intermetallic Hf4PtAu7Al4 in F-43m, distant dopant pair by MACE-MPA-0 (machine-learned potential) → pairwise interaction energy ΔE_int (positive = repulsive) 0.144 eV
Hf2Zr5MoC4N4 in Fmm2, close pair by DFT-r2SCAN (remark: doubtful: the reference from which the result counts may be unsound) → pairwise interaction energy ΔE_int (positive = repulsive) 0.527 eV
Al9Ga15Se12P2S10 in Cm, near configuration by PBEsol+D3(BJ) (remark: doubtful: it includes the strain energy of another functional's geometry) → pairwise interaction energy ΔE_int (positive = repulsive) -1.024 eV
intermetallic Mg5InY8Ga2 in P4/mmm, pair arrangement: intermediate by TM (remark: doubtful: it includes the strain energy of another functional's geometry) → pairwise interaction energy ΔE_int (positive = repulsive) 0.029 eV
Al5Ga2SiP2Sb6 in Cm, near configuration by DFT (LDA) (remark: doubtful: it includes the strain energy of another functional's geometry) → pairwise interaction energy ΔE_int (positive = repulsive) -0.157 eV
Sc6Te5BrS6 in Imm2, middle pair by DFT (LDA) (remark: doubtful: it includes the strain energy of another functional's geometry) → pairwise interaction energy ΔE_int (positive = repulsive) 0.028 eV
Mg9AlPd4Cu2 in P1, far pair by PET-OMat-S (machine-learned potential) → pairwise interaction energy ΔE_int (positive = repulsive) 0.069 eV
intermetallic Mg7InCu2Ga2 in I222, near configuration by DFT-HSE06 (remark: doubtful: it includes the strain energy of another functional's geometry) → pairwise interaction energy ΔE_int (positive = repulsive) 0.155 eV